Simulation summary

* Ca-Ru-Co-Sn compound Ca$_{2}$RuCoSn$_{4}$ (Amm2), +1.5% biaxial strain parallel to (001), zero out-of-plane strain: GGA-PBEsol density of states within about 0.2 eV of the Fermi energy 0.535 states/eV per atom, E$_{strained}$ − E$_{unstrained}$ 5.974 meV/atom, average in-plane stress (tensile positive) 2.894 GPa
* V-Ru compound VRu$_{8}$ (I4/mmm): r2SCAN-L density of states within about 0.2 eV of the Fermi energy 1.202 states/eV per atom
* TaPt (Pm-3m), on the lattice of TaCo: PBEsol+SOC density of states within about 0.2 eV of the Fermi energy 1.177 states/eV per atom
* Pb2Hg2S3Te (Pmmm), on the lattice of Cd2Hg2S3Te: GGA-PBEsol density of states within about 0.2 eV of the Fermi energy 0.239 states/eV per atom